Simulation summary

Ruddlesden-Popper Sr3Ti2O7 with 2 Pb for Sr in 2 formula units (lowest arrangement found, stress-free, space group P-1, the ideal Ruddlesden-Popper cell's axes a ≤ b, single domain at 0 K and fixed strain) was studied in DFT-PBEsol (remark: the same calculation in r2SCAN+rVV10 missed its lab check), where its minimum eigenvalue of the total (electronic + ionic) dielectric tensor equals 58.1, its middle principal value of the diagonalised static permittivity tensor equals 63.4 and its ε$_{static}$ (largest eigenvalue) equals 196.
the perovskite phase of SrSnO$_3$ (single-domain (001) film, +1% biaxial epitaxial strain, Pnma, a$_{pc}$ ≤ b$_{pc}$, at 0 K and constant strain) was studied in DFT-PBEsol (remark: not checked against measurements), where its minimum eigenvalue of the total (electronic + ionic) dielectric tensor equals 16.5, its middle principal value of the diagonalised static permittivity tensor equals 17.5 and its ε$_{static}$ (largest eigenvalue) equals 19.0.
Within DFT-PBEsol, rutile-type TiO$_2$ with 1 substitutional Sr on the Ti sublattice and 2 interstitial H per 16-formula-unit cell (lowest-energy configuration found, relaxed to zero stress, space group P1, ideal rutile axes with a ≤ b, single domain at 0 K and constant strain) (remark: the same calculation in r2SCAN+rVV10 missed its lab check; the rutile cell can't hold a distortion that may lower it; undoped rutile TiO2 comes out much too soft) is found to have a minimum eigenvalue of the total (electronic + ionic) dielectric tensor of 98.2, a middle principal value of the diagonalised static permittivity tensor of 120 and an ε$_{static}$ (largest eigenvalue) of 190.
the perovskite phase of SrTiO$_3$ ((001) film at +0.5% biaxial strain, space group Ima2, pseudocubic axes a ≤ b, single domain at 0 K and fixed strain) was studied in DFT (LDA) (remark: the same calculation in r2SCAN+rVV10 missed its lab check; a very soft mode makes the permittivity uncertain normal to the film; the cell is polar, so this may be a frozen ferroelectric's response; its symmetry isn't settled; omits the quantum motion that keeps real SrTiO3 non-polar), where its minimum eigenvalue of the total (electronic + ionic) dielectric tensor equals 319, its middle principal value of the diagonalised static permittivity tensor equals 335 and its lower bound on the highest principal static permittivity equals 400.
perovskite SrTiO3 with 3 Ba for Sr in 4 formula units (lowest arrangement found, (001) film clamped to the lattice of SrMoO3, space group Pm, pseudocubic axes a ≤ b, single domain at 0 K and fixed strain) was studied in DFT-PBEsol (remark: the same calculation in r2SCAN+rVV10 missed its lab check; functionals disagree over twofold along one direction; for one orientation of the dopants; the cell is polar, so this may be a frozen ferroelectric's response; omits the quantum motion that keeps real SrTiO3 non-polar), where its minimum eigenvalue of the total (electronic + ionic) dielectric tensor equals 43.3, its middle principal value of the diagonalised static permittivity tensor equals 95.3 and its ε$_{static}$ (largest eigenvalue) equals 131.
Within r²SCAN+rVV10 with PBEsol's Born charges and ε∞, rocksalt MgO with 5 Mg replaced by Be in a supercell of 16 formula units (single stress-free SQS, space group P1, pseudocubic axes a ≤ b ≤ c, single-domain response at 0 K and constant strain) (remark: this method missed its lab check; r2SCAN+rVV10 misses the rise in permittivity seen in real (Be,Mg)O films) is found to have a minimum eigenvalue of the total (electronic + ionic) dielectric tensor of 9.51, a middle principal value of the diagonalised static permittivity tensor of 10.5 and an ε$_{static}$ (largest eigenvalue) of 14.0.
perovskite SrTiO3 with 1 La for Sr and 1 Al for Ti in 4 formula units (lowest arrangement found, (110) film clamped to the lattice of SrRuO3, space group P1, pseudocubic axes a ≤ b, single domain at 0 K and fixed strain) was studied in r²SCAN+rVV10 with PBEsol's Born charges and ε∞ (remark: this method missed its lab check; a very soft mode makes the permittivity uncertain normal to the film; functionals disagree on how polar it is; for one orientation of the dopants; the cell is polar, so this may be a frozen ferroelectric's response; its symmetry isn't settled; omits the quantum motion that keeps real SrTiO3 non-polar), where its minimum eigenvalue of the total (electronic + ionic) dielectric tensor equals 79.9, its middle principal value of the diagonalised static permittivity tensor equals 125 and its ε$_{static}$ (largest eigenvalue) equals 800.
Hf-doped rutile TiO$_2$ (1 Hf replacing Ti in 8 formula units) (single-domain C2/m phase at 0 K, (001) thin film with 0% in-plane biaxial strain, axes as in undistorted rutile, a ≤ b, strain held fixed) was studied in DFT-PBEsol (remark: the same calculation in r2SCAN+rVV10 missed its lab check; undoped rutile TiO2 comes out much too soft), where its minimum eigenvalue of the total (electronic + ionic) dielectric tensor equals 152, its middle principal value of the diagonalised static permittivity tensor equals 243 and its ε$_{static}$ (largest eigenvalue) equals 338.
rutile TiO$_2$ ((110) film clamped to the lattice of RhO2, space group Cmm2, the ideal rutile cell's axes a ≤ b, single domain at 0 K and fixed strain) was studied in r²SCAN+rVV10 with PBEsol's Born charges and ε∞ (remark: this method missed its lab check; the cell is polar, so this may be a frozen ferroelectric's response; undoped rutile TiO2 comes out much too soft), where its minimum eigenvalue of the total (electronic + ionic) dielectric tensor equals 107, its middle principal value of the diagonalised static permittivity tensor equals 131 and its ε$_{static}$ (largest eigenvalue) equals 231.
(La, N) co-substituted perovskite SrHfO$_3$ (1 La on Sr sites and 1 N on O sites per 8 formula units) (lowest-energy config. found, stress = 0, SG Pm, pseudocubic a ≤ b ≤ c, single domain, 0 K, const. strain) was studied in DFT (LDA) (remark: the same calculation in r2SCAN+rVV10 missed its lab check), where its minimum eigenvalue of the total (electronic + ionic) dielectric tensor equals 28.2, its middle principal value of the diagonalised static permittivity tensor equals 30.3 and its ε$_{static}$ (largest eigenvalue) equals 31.5.
Within DFT (LDA), rutile TiO2 with 1 Lu for Ti and 1 interstitial H in 8 formula units (lowest arrangement found, stress-free, space group P1, the ideal rutile cell's axes a ≤ b, single domain at 0 K and fixed strain) (remark: the same calculation in r2SCAN+rVV10 missed its lab check; undoped rutile TiO2 comes out much too soft) is found to have a minimum eigenvalue of the total (electronic + ionic) dielectric tensor of 39.5, a middle principal value of the diagonalised static permittivity tensor of 79.9 and an ε$_{static}$ (largest eigenvalue) of 101.
rutile-structured TiO$_2$ with N-for-O substitutions and O vacancies (2 and 1, respectively, per 16 f.u.) (lowest-energy config. found, zero-stress cell, s.g. Cm, ideal-rutile axes a ≤ b, monodomain, const. strain, 0 K) was studied in DFT-PBEsol (remark: the same calculation in r2SCAN+rVV10 missed its lab check; the cell is polar, so this may be a frozen ferroelectric's response; undoped rutile TiO2 comes out much too soft), where its minimum eigenvalue of the total (electronic + ionic) dielectric tensor equals 87.3, its middle principal value of the diagonalised static permittivity tensor equals 139 and its ε$_{static}$ (largest eigenvalue) equals 451.
Within r²SCAN+rVV10 with PBEsol's Born charges and ε∞, rutile TiO$_2$ with 2 Al_Ti and 1 V_O per 8-f.u. cell (most stable of the arrangements considered, (100) epilayer, -1% equibiaxial strain, symmetry P1, directions of the ideal rutile lattice, one domain at 0 K, strain held constant) (remark: this method missed its lab check; undoped rutile TiO2 comes out much too soft) is found to have a minimum eigenvalue of the total (electronic + ionic) dielectric tensor of 27.1, a middle principal value of the diagonalised static permittivity tensor of 31.9 and an ε$_{static}$ (largest eigenvalue) of 60.0.
rutile TiO$_2$ ((101) film clamped to the lattice of SnO2, space group Pc, the ideal rutile cell's axes, single domain at 0 K and fixed strain) was studied in r²SCAN+rVV10 with PBEsol's Born charges and ε∞ (remark: this method missed its lab check; the cell is polar, so this may be a frozen ferroelectric's response; undoped rutile TiO2 comes out much too soft), where its minimum eigenvalue of the total (electronic + ionic) dielectric tensor equals 45.7, its middle principal value of the diagonalised static permittivity tensor equals 54.8 and its ε$_{static}$ (largest eigenvalue) equals 183.
the Ruddlesden-Popper phase Sr$_5$Ti$_4$O$_{13}$ ((001) layer, +0.5% equibiaxial strain, C2/c monodomain, Ruddlesden-Popper aristotype axes a ≤ b, constant-strain conditions at 0 K) was studied in DFT (LDA) (remark: the same calculation in r2SCAN+rVV10 missed its lab check; functionals disagree on whether it's polar), where its minimum eigenvalue of the total (electronic + ionic) dielectric tensor equals 42.1, its middle principal value of the diagonalised static permittivity tensor equals 520 and its ε$_{static}$ (largest eigenvalue) equals 670.
rutile TiO2 with 2 La for Ti and 2 interstitial Li in 8 formula units (lowest arrangement found, stress-free, space group Ima2, the ideal rutile cell's axes a ≤ b, single domain at 0 K and fixed strain) was studied in r²SCAN+rVV10 with PBEsol's Born charges and ε∞ (remark: this method missed its lab check; the cell is polar, so this may be a frozen ferroelectric's response; undoped rutile TiO2 comes out much too soft), where its minimum eigenvalue of the total (electronic + ionic) dielectric tensor equals 20.8, its middle principal value of the diagonalised static permittivity tensor equals 25.6 and its ε$_{static}$ (largest eigenvalue) equals 43.7.
the perovskite phase of SrTiO$_3$ ((111) film clamped to the lattice of CaRuO3, space group P-1, pseudocubic axes a ≤ b ≤ c, single domain at 0 K and fixed strain) was studied in r²SCAN+rVV10 with PBEsol's Born charges and ε∞ (remark: this method missed its lab check; functionals disagree over twofold along one direction; omits the quantum motion that keeps real SrTiO3 non-polar), where its minimum eigenvalue of the total (electronic + ionic) dielectric tensor equals 187, its middle principal value of the diagonalised static permittivity tensor equals 218 and its ε$_{static}$ (largest eigenvalue) equals 439.
TiO$_2$:Nd,Ta (rutile, 1 Nd_Ti + 1 Ta_Ti in 8 f.u.) (lowest-energy configuration found, relaxed to zero stress, space group P1, ideal rutile axes with a ≤ b, single domain at 0 K and constant strain) was studied in DFT (LDA) (remark: the same calculation in r2SCAN+rVV10 missed its lab check; functionals give different forms of the rutile cell; a very soft mode makes the permittivity uncertain along one axis; functionals disagree over twofold along one direction; the cell is polar, so this may be a frozen ferroelectric's response; undoped rutile TiO2 comes out much too soft), where its minimum eigenvalue of the total (electronic + ionic) dielectric tensor equals 66.2, its middle principal value of the diagonalised static permittivity tensor equals 77.3 and its ε$_{static}$ (largest eigenvalue) equals 162.
rutile TiO2 with 2 Sc for Ti and 2 interstitial H in 8 formula units (lowest arrangement found, stress-free, space group P1, the ideal rutile cell's axes a ≤ b, single domain at 0 K and fixed strain) was studied in DFT-PBEsol (remark: the same calculation in r2SCAN+rVV10 missed its lab check; undoped rutile TiO2 comes out much too soft), where its minimum eigenvalue of the total (electronic + ionic) dielectric tensor equals 40.4, its middle principal value of the diagonalised static permittivity tensor equals 41.2 and its ε$_{static}$ (largest eigenvalue) equals 52.1.
Within DFT (LDA), the perovskite phase of LaScO$_3$ (single-domain (110) film, +2% biaxial epitaxial strain, Pnma, a$_{pc}$ ≤ b$_{pc}$, at 0 K and constant strain) (remark: not checked against measurements) is found to have a minimum eigenvalue of the total (electronic + ionic) dielectric tensor of 28.3, a middle principal value of the diagonalised static permittivity tensor of 31.4 and an ε$_{static}$ (largest eigenvalue) of 35.4.
a superlattice of alternating (111) layers of perovskite SrTiO$_3$ and CaTiO$_3$ (2 and 2 cation planes in turn, stress-free, space group P1, pseudocubic axes a ≤ b ≤ c, single domain at 0 K and fixed strain) was studied in DFT-PBEsol (remark: the same calculation in r2SCAN+rVV10 missed its lab check; a very soft mode makes the permittivity uncertain normal to the layers; functionals disagree over twofold along one direction; functionals disagree on whether it's polar; the cell is polar, so this may be a frozen ferroelectric's response; omits the quantum motion that keeps real SrTiO3 non-polar), where its minimum eigenvalue of the total (electronic + ionic) dielectric tensor equals 407, its middle principal value of the diagonalised static permittivity tensor equals 455 and its ε$_{static}$ (largest eigenvalue) equals 1410.
Within DFT (LDA), the perovskite phase of SrHfO$_3$ ((111)-oriented film under -2% biaxial strain, space group P21/c, pseudocubic axes with a ≤ b ≤ c, single domain, 0 K, constant strain) (remark: not checked against measurements) is found to have a minimum eigenvalue of the total (electronic + ionic) dielectric tensor of 23.0, a middle principal value of the diagonalised static permittivity tensor of 23.8 and an ε$_{static}$ (largest eigenvalue) of 27.8.
Within r²SCAN+rVV10 with PBEsol's Born charges and ε∞, a (111) rs-MgO/rs-BeO SL (2 and 1 cation planes in turn, stress-free, space group Pc, pseudocubic axes a ≤ b ≤ c, single domain at 0 K and fixed strain) (remark: not checked against measurements; the rock-salt cell is probably only metastable; the rock-salt cell is far from its ideal form; functionals give different space groups; r2SCAN+rVV10 misses the rise in permittivity seen in real (Be,Mg)O films) is found to have a minimum eigenvalue of the total (electronic + ionic) dielectric tensor of 8.50, a middle principal value of the diagonalised static permittivity tensor of 9.18 and an ε$_{static}$ (largest eigenvalue) of 9.43.
rutile TiO2 with 1 Zr for Ti in 16 formula units (stress-free, space group Fmmm, the ideal rutile cell's axes a ≤ b, single domain at 0 K and fixed strain) was studied in DFT (LDA) (remark: the same calculation in r2SCAN+rVV10 missed its lab check; functionals disagree over twofold along one direction; functionals disagree on whether it's polar; undoped rutile TiO2 comes out much too soft), where its minimum eigenvalue of the total (electronic + ionic) dielectric tensor equals 254, its middle principal value of the diagonalised static permittivity tensor equals 320 and its ε$_{static}$ (largest eigenvalue) equals 610.